Calculated properties

HSE06 (relaxed in HSE06) + transition-state theory with r²SCAN prefactors gives oxygen vacancy (V_O) in amorphous InGaZnO4 quenched at 3 K/ps (168-atom sample no. 1) (remark: a learned potential made the glass; not checked against measurements; the highest saddle's energy is only estimated) a log10 D (cm²/s) at 100 °C, q = +2 of -21.3, a log10 D (cm²/s) at 200 °C, q = +2 of -16.8, a log10 D (cm²/s) at 300 °C, q = +2 of -13.9 and a log10 D (cm²/s) at 400 °C, q = +2 of -12.0.